With r2SCAN+rVV10, we obtain for a surface Hf atom (bonded to 4 O and 2 F, and to C of the adsorbate; 1.1 Å below the adsorbate-free surface's top heavy atom) beside intact adsorbed SiMe3(NHSiMe3) on monoclinic HfO2 with a fluorinated (001) face carrying bridging fluorine at an areal density of 7.6 nm⁻² (surface coverage 0.95 nm⁻²) (remark: one of several forms of this termination; the surface is metastable, as it has a lower form) a shortest Hf–O bond length of 1.93 Å, a length of the longest hafnium–oxygen bond of 2.21 Å, a shortest Hf–F bond length of 2.10 Å, a length of the longest hafnium–fluorine bond of 2.15 Å and a surface–adsorbate Hf–C bond length of 2.85 Å.